First-principles data

Mg$_2$IrIn (P4/mmm) / r²SCAN / quadrupole coupling size (In) 56.1 MHz / highest NQR line (In) 9.35 MHz
Bi4MnFe3O12 (P1) / r2SCAN+U / elastic constant (C44) 36.7 GPa / elastic constant (C55) 46.1 GPa / elastic constant (C66) 61.1 GPa / elastic constant (C14) 12.9 GPa / elastic constant (C15) 17.3 GPa / elastic constant (C16) 14.6 GPa
Zr$_2$Ru$_5$B$_4$ (Pbam) / r²SCAN / states at the Fermi level 0.36 per eV per atom
C$_{13}$H$_{14}$BClN$_4$O$_4$ (P$\bar{1}$) / r2SCAN+rVV10 / calculated least direct gap 3.55 eV